{"compound": "(100)-oriented Ti2Se surface", "space_group": "C2/m, no. 12", "system": "slab thickness = 13.7 Å", "method": "r2SCAN meta-GGA", "calculated band gap [eV]": 0.00}
{"compound": "BaSr", "space_group": "P-3m1, no. 164", "method": "OFR2", "density of electronic states g(E) within roughly 0.2 eV on either side of the Fermi level [states/eV per atom]": 1.682, "average band velocity magnitude at EF [10⁵ m/s]": 2.006}
{"compound": "(110)-oriented Heusler ScPd2Sn surface", "space_group": "Fm-3m, no. 225", "system": "slab thickness = 9.2 Å", "method": "r2SCAN meta-GGA", "γ_surf [J m-2]": 1.23}
{"compound": "(010)-oriented Sc2ZrCoCu2Al3 surface", "space_group": "Amm2, no. 38", "system": "slab thickness = 5.7 Å", "method": "TM", "remark": "doubtful: it includes the strain energy of another functional's geometry", "γ_surf [J m-2]": 1.89}
{"compound": "(11-20)-oriented SrNiCuSi surface", "space_group": "R3m, no. 160", "system": "slab thickness = 4.0 Å", "method": "DFT (PBEsol)", "WF [eV]": 3.46}
{"compound": "Fe2Co5Ni2Si", "space_group": "P4/mmm", "system": "(110) surface, 5.2 Å film", "method": "DFT (PBEsol)", "net magnetic moment μ [Bohr magnetons per atom]": 1.33}
{"compound": "Mg5Rh6Si", "space_group": "Cmmm, no. 65", "method": "SevenNet-0 (machine-learned potential)", "bulk modulus [GPa]": 158}
{"compound": "Ti8C5", "space_group": "R-3m", "system": "Cl substituting for C (site 2 of 3), 1 in 10", "method": "r2SCAN+SOC", "density of electronic states g(E) within roughly 0.4 eV on either side of the Fermi level [states/eV per atom]": 0.459}
{"compound": "(100)-oriented Ta2WSi2 surface", "space_group": "P4/mbm, no. 127", "system": "slab thickness = 13.1 Å", "method": "r2SCAN+SOC", "remark": "doubtful: it includes the strain energy of another functional's geometry", "γ_surf [J m-2]": 2.48}
{"compound": "(001)-oriented UB2C surface", "space_group": "Pmma, no. 51", "system": "slab thickness = 8.1 Å", "method": "HSE06 hybrid DFT", "WF [eV]": 4.58}
{"compound": "(100)-oriented Zr2BN surface", "space_group": "Cmcm, no. 63", "system": "slab thickness = 8.3 Å", "method": "HSE06 hybrid DFT", "density of electronic states g(E) within roughly 0.2 eV on either side of the Fermi level [states/eV per atom]": 0.319}
{"compound": "Ca2HgI4", "space_group": "R-3m", "system": "Zn substituting for Hg, 1 in 4", "method": "DD-r2SCANH+SOC", "calculated largest energy gap near the Fermi level [eV]": 3.638, "calculated energy gap between occupied and unoccupied states [eV]": 3.638}
{"compound": "Rh3Sn", "space_group": "Pm-3m, no. 221", "system": "Sb_Sn, site fraction 1/8", "method": "r2SCAN+SOC", "ΔE_sub [eV]": 0.00}
{"compound": "RbCdZrF7", "space_group": "Cmcm, no. 63", "system": "Cs_Rb, site fraction 1/4", "method": "HSE06 hybrid DFT", "calculated largest energy gap near the Fermi level [eV]": 7.421, "calculated energy gap between occupied and unoccupied states [eV]": 7.421}
{"compound": "HfCr2Al5", "space_group": "C2/m, no. 12", "system": "Nb_Hf, site fraction 1/4", "method": "vdW-DF2", "remark": "doubtful: it includes the strain energy of another functional's geometry", "ΔE_sub [eV]": -1.55}
{"compound": "(101)-oriented Nb2Co surface", "space_group": "I4/mcm, no. 140", "system": "slab thickness = 3.8 Å", "method": "HISS+SOC", "calculated band gap [eV]": 0.00}
{"compound": "Cr2Hf2C3", "space_group": "R3m", "method": "r2SCAN meta-GGA", "density of electronic states g(E) within roughly 0.4 eV on either side of the Fermi level [states/eV per atom]": 0.207, "degree of spin polarisation around EF [%]": 19.09, "maximum spin magnetic moment on a single atom [μB]": 2.384}
{"compound": "Hf4Ni4BiSb3", "space_group": "Fmm2, no. 42", "method": "r2SCAN+D3(BJ)", "mean atomic volume [Å³/atom]": 20.8}
{"compound": "(001)-oriented YSc2Te4 surface", "space_group": "C2/m, no. 12", "system": "slab thickness = 19.2 Å", "method": "r2SCAN meta-GGA", "γ_surf [J m-2]": 0.92}
{"compound": "V5Al2", "space_group": "C2/m, no. 12", "method": "r2SCAN meta-GGA", "ΔHf [eV per atom]": -0.18}
{"compound": "Ni3Si4", "space_group": "R-3m", "method": "rev-vdW-DF2", "density of electronic states g(E) within roughly 0.4 eV on either side of the Fermi level [states/eV per atom]": 0.312}
{"compound": "Cu3Nb2O8", "space_group": "P-1, no. 2", "system": "Sc_Cu (site 2 of 2), dopant: Sc, 16.7%", "method": "DFT (PBEsol)", "remark": "not the ground state", "maximum spin magnetic moment on a single atom [μB]": 0.565}
{"compound": "FeNi4Al", "space_group": "C2/m, no. 12", "method": "MACE-MPA-0 (machine-learned potential)", "bulk modulus [GPa]": 180}
{"compound": "(100)-oriented Sr2GdO4 surface", "space_group": "Pbam, no. 55", "system": "slab thickness = 12.2 Å", "method": "DFT (PBEsol)", "net magnetic moment μ [Bohr magnetons per atom]": 0.86}
{"compound": "SrCaRuH6", "space_group": "F-43m", "method": "DFT (PBEsol)", "ΔHf [eV per atom]": -0.65}
{"compound": "alpha-SrSiO3", "system": "Au_Si (site 2 of 2), site fraction 1/6", "method": "HSE06 hybrid DFT", "ΔE_sub [eV]": 12.30}
{"compound": "Cu2ZnSiSe4", "space_group": "Pmn21, no. 31", "system": "Fe_Zn, site fraction 1/4", "lab value": "undoped Cu2ZnSiSe4 (orthorhombic, wurtzite-derived, Pmn21): band gap = 2.2 eV", "method": "HSE06 hybrid DFT", "calculated largest energy gap near the Fermi level [eV]": 1.737, "calculated energy gap between occupied and unoccupied states [eV]": 1.737, "cell spin magnetic moment [μB]": 4, "maximum spin magnetic moment on a single atom [μB]": 3.569}
{"compound": "KNaRu2O6", "space_group": "C2/c, no. 15", "system": "Cs_K, site fraction 1/4", "method": "HSE06 hybrid DFT", "remark": "not the ground state; doubtful: two programs disagree under PBEsol", "calculated energy gap between occupied and unoccupied states [eV]": 2.332, "cell spin magnetic moment [μB]": 8}
{"compound": "(11-20)-oriented Mg2SeTe surface", "space_group": "R3m, no. 160", "system": "slab thickness = 6.6 Å", "method": "HSE12", "calculated band gap [eV]": 3.47}
{"compound": "(110)-oriented CaPtAl4 surface", "space_group": "Cmcm, no. 63", "system": "slab thickness = 4.0 Å", "method": "vdW-DF-cx", "remark": "doubtful: it includes the strain energy of another functional's geometry", "γ_surf [J m-2]": 1.44}
{"compound": "Pt2BiTe3", "space_group": "P-3m1, no. 164", "method": "r2SCAN meta-GGA", "density of electronic states g(E) within roughly 0.4 eV on either side of the Fermi level [states/eV per atom]": 0.399}
{"compound": "Nb3CrAl2C2", "space_group": "P3m1, no. 156", "system": "neutral Al_Nb (site 3 of 3), cell size N_atoms = 32", "method": "DFT (PBEsol)", "density of electronic states g(E) within roughly 0.4 eV on either side of the Fermi level [states/eV per atom]": 0.468}